Calculated properties

rev-vdW-DF2//r2SCAN+rVV10 run on bare tungsten(110), bis(tert-butylimido)bis(dimethylamido)molybdenum adsorbed on a full inhibitor layer of butanal (bound by butanal → C4H7O* + ½ H2; 4.0 per nm²), 1.48 nm² cell (remark: not checked against measurements) finished: molecular adsorption energy (negative if bound) = -0.56 eV
r²SCAN run on amorphous oxide with a metal composition of In:Ga:Zn = 1:1:4, Ga atom (with a share of the trapped electrons; neighbours O at 1.98, 2.04, 2.06 and 2.09 Å; nearest metal Zn at 2.57 Å; 1.59 Å from the defect) at an O vacancy (charge 0; the missing O was bonded to 1 In, 1 Ga and 2 Zn; nearest metals Ga at 1.6 Å, Zn at 1.7 Å, In at 2.4 Å, Zn at 2.6 Å and Zn at 3.3 Å) (remark: a learned potential made the glass) finished: gain of s electrons in the atom's sphere (relative to the same atom without the defect) = 0.12
scalar-relativistic r2SCAN run on two-atom system of uncharged V and Tc in free space, lowest electronic state found, positive if the Tc end is positive finished: dipole moment (0.6 Å apart) = -1.26 D, dipole moment (0.7 Å apart) = -1.76 D, dipole moment (0.8 Å apart) = -1.71 D, dipole moment (0.9 Å apart) = -2.03 D, dipole moment (1 Å apart) = -2.20 D, dipole moment (1.1 Å apart) = -2.06 D
B2GP-PLYP-D3(BJ)//ωB97X-D3(BJ) run on gas-phase dissociative electron attachment e⁻ + SiH2Me2 → SiH2Me⁻ + CH3 (remark: not checked against measurements) finished: thermochemical threshold energy at 0 K = 2.76 eV
LDA run on orthorhombic Pca2_1 ZrO₂ doped with Sn on 6.25% of the cation sites, with uncompensated vacancies on 3.12% of the O sites, stress-free, one quasi-random Zr30Sn2O62 cell (remark: not checked against measurements) finished: mean static permittivity (at fixed strain) = 25.7, mean optical permittivity = 5.71, static permittivity along the long axis a (at fixed strain) = 22.3, static permittivity along b (at fixed strain) = 27.3, static permittivity along the polar axis c (at fixed strain) = 27.5
HSE06 (relaxed in HSE06) run on O_i in a-In-Ga-Zn-O (In:Ga:Zn = 4:1:1), at a site where it rests at charge 0 as a peroxide ion, with O bonded to Ga at 1.94 Å, Zn at 2.11 Å, In at 2.47 Å, and O bonded to In at 2.25 Å, In at 2.29 Å (remark: a learned potential made the glass; not checked against measurements, and a related check on crystals missed; one site in one model) finished: transition level below conduction band (0/-1) = 0.82 eV, transition level below conduction band (-1/-2) = 0.66 eV, transition level above valence band (0/-2) = 1.56 eV, transition level above valence band (0/-1) = 1.47 eV, transition level above valence band (-1/-2) = 1.64 eV
scalar-relativistic MP2 run on two-atom system of uncharged Mn and Xe in free space, lowest electronic state found, relative to the separate atoms (remark: not checked against measurements) finished: interaction energy (0.45 Å apart) = 2890.4 eV, interaction energy (0.5 Å apart) = 2083.7 eV, interaction energy (0.6 Å apart) = 1125.9 eV, interaction energy (0.7 Å apart) = 660.4 eV, interaction energy (0.8 Å apart) = 413.0 eV, interaction energy (0.9 Å apart) = 266.4 eV
ωB97M-V/C-PCM//B3LYP-D4 run on Si(OSiH₃)₂(GeH₃)-GeH₃ + H₂O₂ reaction in water (Si–Ge bond oxidation, cluster model of SiGe under native oxide), 3 further explicit waters, etchant at 1 mol/L, multistep oxidation (remark: this method missed its lab check) finished: Gibbs energy of the reactant complex relative to the separated reactants (25 °C) = 42.2 kJ/mol, Gibbs energy of the intermediate relative to the separated reactants (adduct, 25 °C) = 79.9 kJ/mol, Gibbs energy of the second transition state relative to the separated reactants (Ge-O forms, Si-Ge breaks, O-O breaks and 2 H transfers, 25 °C) = 111.3 kJ/mol, Gibbs energy of the product complex relative to the separated reactants (25 °C) = -436.3 kJ/mol